- Sb₄As₂Se₃ (C2/m, no. 12): r2SCAN+rVV10 permittivity at 633 nm (ε1) 6.9, permittivity at 633 nm (ε2) 26